First-principles data

According to r2SCAN+SOC, BaLaPt4 [F-43m] has an electronic DOS in a window of about ±0.2 eV centered on the Fermi energy of 0.671 states/eV per atom.
At the PBEsol level, hexagonal FrScTe$_{2}$ [P6$_{3}$/mmc] shows a harmonic mean of the directional hole effective masses of 0.329 m_0, a VRH shear modulus G of 18.29 GPa, a Hill Young's modulus E$_{H}$ of 46.09 GPa, a stiffness matrix element C11 of 50.39 GPa and a stiffness matrix element C12 of 19.86 GPa.
At the r2SCAN level, rhombohedral ordered In$_{0.5}$Ga$_{0.5}$N [R3m] ((0001)-plane biaxial strain: -1%) shows a cell length a of 3.326 Å, a unit-cell parameter c of 16.68 Å, a theoretical density of 6.628 g cm⁻³, an average nearest-neighbor distance of 1.990 Å, a minimum first-shell distance around Ga of 1.920 Å and a largest Ga–ligand distance in the first coordination shell of 2.016 Å.
At the GAM level, tetragonal Hf$_{2}$O$_{8}$TaY [I-4m2] shows an average electronic part of the relative permittivity of 4.733, a static refractive index n(0) averaged over directions of 2.175 and a signed birefringence (n$_{ε}$ − n$_{ω}$) of 0.139.
At the PBEsol level, orthorhombic Nb$_{5}$Zr [Cmmm] (remark: doubtful) shows a room-temperature resistivity of 44 μΩ cm.
According to PBEsol, monoclinic Al$_{3}$As$_{2}$GaPSb [Cm] has a harmonic mean of the directional hole effective masses of 0.206 m_0, a VRH shear modulus G of 38.15 GPa, a Hill Young's modulus E$_{H}$ of 96.60 GPa, a highest Gamma-point phonon wavenumber of the calculated cell of 385.7 1/cm, an excess enthalpy over a mechanical mixture of R3m GaAl$_{3}$P$_{3}$Sb and R3m GaAl$_{3}$As$_{3}$Sb of 2.528 meV/atom and a ν (Hill average) of 0.266.
According to PBEsol, tetragonal B$_{2}$GeMgN$_{4}$ [I-42m] ([100] axis strained by +2.4%, remaining dimensions unchanged) has a static k value of 12.
According to PBEsol+DMFT, cubic BMgNi$_{3}$ [Pm-3m] has a largest lasting magnetic moment of any d shell in the paramagnetic regime of 0.082 μ_B, an instantaneous d-shell moment (maximum over sites) of 0.976 μ_B and a quasiparticle mass renormalization of 1.311.